{"formula": "(NO2)IrF6", "sg": "Cmmm, no. 65", "xc": "HSE", "computed E_g^dir [eV]": 2.08}
{"formula": "(110)-oriented Tl4Nb2S11 surface", "sg": "C2, no. 5", "xc": "r²SCAN", "surface energy per unit area [J/m2]": 0.13}